r2SCAN+rVV10 predicts that K2Ag2SnSe4 (P2/c) has an occupation n_3p per K atom of 6.0, a barycentre of the filled part of the K 3p band referenced to the valence band edge Ev of -13.77 eV, an occupation n_4d per Ag atom of 9.9, a barycentre of the filled part of the Ag 4d band referenced to the valence band edge Ev of -3.21 eV, an occupation n_5s per Sn atom of 1.3 and a barycentre of the filled part of the Sn 5s band referenced to the valence band edge Ev of -8.02 eV.